We ran r2SCAN meta-GGA on TaNb$_{4}$In [C2/m, #12] and found that its interband ε2 (3 eV) is 17 and its interband ε2 (5 eV) is 14.
When Cs4Ca3InBr12 [Im-3m] is calculated with r2SCAN+rVV10, the energy of formation is -2.01 eV/atom.
We ran r2SCAN+rVV10 on MnSb$_{2}$N$_{4}$H$_{8}$S$_{4}$ [C2/c, #15] and found that its electron mass within layers is 0.97 m_e, its electron density of states mass is 1.5 m_e, its effective density of conduction states at 300 K is 4.8e+19 per cm³, its distance to the next conduction band of its spin is 0.95 eV, its hole mass is 8.9 m_e and its hole mass within layers is 6.6 m_e.
When NbN$_{2}$F$_{5}$ [Imm2, #44] is calculated with r2SCAN+rVV10, the distance to the next valence band is 0.05 eV.